{"compound": "CuPd7Ag10", "space_group": "P1, #1", "system": "well-separated dopants", "method": "r²SCAN", "density of states within about 0.4 eV of the Fermi level [states/eV per atom]": 0.331}
{"compound": "Ni6Cu5Al", "space_group": "Immm, #71", "method": "r²SCAN+rVV10", "density of states within about 0.4 eV of the Fermi level [states/eV per atom]": 1.012}
{"compound": "W4AlSe8", "space_group": "F-43m, #216", "system": "Br replacing Se (4-fold site), sublattice concentration 1/16", "method": "GGA-PBEsol", "remark": "doubtful: the cells may differ in a second way, such as a distortion that only some of them made, so their differences needn't come from the stated change", "density of states within about 0.4 eV of the Fermi level [states/eV per atom]": 0.465}
{"compound": "HfTi4NbN6", "space_group": "Pm", "system": "neutral B interstitial, 24-atom cell", "method": "HSE06", "density of states within about 0.4 eV of the Fermi level [states/eV per atom]": 0.312}
{"compound": "Hf3ZrN2", "space_group": "P-3m1", "method": "r²SCAN+rVV10", "density of states within about 0.4 eV of the Fermi level [states/eV per atom]": 0.601}
{"compound": "Ba2SrIn", "space_group": "P4mm, #99", "system": "neutral Sr monovacancy, 32-atom supercell", "method": "r²SCAN", "density of states within about 0.4 eV of the Fermi level [states/eV per atom]": 1.137}
{"compound": "PtInGa", "space_group": "F-43m, #216", "method": "r²SCAN", "remark": "doubtful", "density of states within about 0.4 eV of the Fermi level [states/eV per atom]": 0.332}
{"compound": "IrAl3", "space_group": "P6_3/mmc, #194", "system": "Hg replacing Al (3-fold site), dopant: Hg, 16.7%", "method": "HLE17", "density of states within about 0.4 eV of the Fermi level [states/eV per atom]": 0.212}
{"compound": "Mg3ZnIn", "space_group": "C2/m, #12", "system": "neutral Mg monovacancy (next to 1 In, 7 Mg and 5 Zn), 30-atom supercell", "method": "r²SCAN+SOC", "density of states within about 0.4 eV of the Fermi level [states/eV per atom]": 0.349}
{"compound": "B2 TiRu", "space_group": "Pm-3m", "system": "Sr substituting for Ti, 1 in 16", "method": "GGA-PBEsol", "density of states within about 0.4 eV of the Fermi level [states/eV per atom]": 0.331}
{"compound": "FePt2Ni", "space_group": "P4/mmm, #123", "method": "HSE06", "density of states within about 0.4 eV of the Fermi level [states/eV per atom]": 0.315, "spin polarisation near the Fermi level [%]": -47.05, "largest spin moment on one atom [μB]": 3.743}
{"compound": "FeSi-type PdAl", "method": "MS0", "density of states within about 0.4 eV of the Fermi level [states/eV per atom]": 0.260}
{"compound": "Ta2NbB6", "space_group": "P-31m, #162", "method": "LDA", "density of states within about 0.4 eV of the Fermi level [states/eV per atom]": 0.322}
{"compound": "HfZrSbAs", "space_group": "P63mc", "system": "Ti substituting for Zr, 1 in 8", "method": "r²SCAN", "density of states within about 0.4 eV of the Fermi level [states/eV per atom]": 0.316}
{"compound": "BaSrGa2Al2", "space_group": "P4mm", "system": "Li substituting for Ga (site 1 of 2), 1 in 8", "method": "LDA", "density of states within about 0.4 eV of the Fermi level [states/eV per atom]": 0.449}
{"compound": "B11 TiAu", "system": "Rh replacing Au, sublattice concentration 1/16", "method": "r²SCAN+SOC", "density of states within about 0.4 eV of the Fermi level [states/eV per atom]": 0.598}